First-principles data

| crystal | symmetry | case | theory | ΔE relative to the R3m ordered structure (40% unlike pairs) [meV per atom] |
|---|---|---|---|---|
| rhombohedral Cd2 Mg1 Te4 Zn1 | R3m, No. 160 | 20% unlike-species pairs, R3m ordering | PBEsol | 1.780 |